Simulation summary

Calculations on UBr3Cl (space group C2/m, monoclinic) with r²SCAN+rVV10 yield a band center ε_3p − E$_{VBM}$ of occupied Cl states of -3.46 eV.
With r2SCAN, we obtain for orthorhombic Sn$_{2}$Pd$_{2}$Rh (space group Cmc2$_{1}$) a bandwidth of hyperbolic dispersion of 0.00 eV and an average imaginary part of the interband relative permittivity (800–2500 nm) of 33.
Calculations on hexagonal CdAgLa (space group P-6m2) with r2SCAN yield a per-atom electron population of the occupied Cd(4d) states of 9.9 and a Cd 4d-band center vs. E$_{F}$ (occupied states) of -9.02 eV.
With r2SCAN, we obtain for monoclinic CuLi$_{2}$O$_{2}$F (space group C2/m) an E_above_hull of 33 meV/atom, a cohesive energy of the solid of 4.15 eV/atom and a ρ$_{calc}$ of 3.96 g/cm^3.
Calculations on monoclinic VNbO$_{4}$ (space group C2/m) with r²SCAN+U yield an electron effective mass along a direction 6° from [001] of 4.5 m0, an effective electron mass in the b direction of 7.4 m0 and a CB effective mass m$_{e}$* at 6° from the a* direction of 12 m0.
Calculations on monoclinic CuP$_{2}$TeO$_{8}$ (space group P2$_{1}$/m) with r2SCAN yield a spacing between the uppermost valence band and the next one of like spin of 0.01 eV.
Calculations on rhombohedral NiCaF$_{6}$ (space group R-3) with r²SCAN+U shifted to the HSE06 gap yield a refractive index at 589 nm (E ⊥ c) of 1.71 and a refractive index at 589 nm for light polarized along c of 1.73.
Calculations on monoclinic AgCaO$_{2}$ (space group C2/m) with r2SCAN yield a shear modulus of 47.7 GPa, a Young's modulus of elasticity of 125 GPa, a transverse contraction ratio of 0.30, a ρ$_{calc}$ of 5.59 g/cm^3, a bulk modulus under hydrostatic loading of 105 GPa and a universal anisotropy index A^U of 0.19.
With r²SCAN shifted to the HSE06 gap, we obtain for Mg$_{0.5}$Zn$_{0.5}$SiO$_{3}$ orthopyroxene a n$_{a}$(589 nm) of 1.68, an index of refraction along b at a wavelength of 589 nm of 1.67 and a refractive index at 589 nm for light polarized along c of 1.66.
Calculations on tetragonal Zn$_{2}$TlCs$_{2}$F$_{7}$ (space group I4/mmm) with r²SCAN shifted to the HSE06 gap yield a direct absorption edge (α = 1 μm⁻¹) of 5.92 eV, a calculated onset energy in excess of the band gap E$_{g}$ of 0.36 eV, a direct absorption edge (α = 10 μm⁻¹) of 5.95 eV, a coefficient of direct absorption for 589 nm light of 0.00 per μm and a η$_{max}$ of an ideal 0.5 μm thick solar cell (direct transitions only) of 0.0 %.
Calculations on Li8FeO6 (space group P-1) with r²SCAN+U yield an electron effective mass m* of 5.60 m0.
With r2SCAN, we obtain for Y6SnAs3S2 (space group C2/m) a ρ × λ (worst axis) of 42.8 ×10⁻¹⁶ Ω m².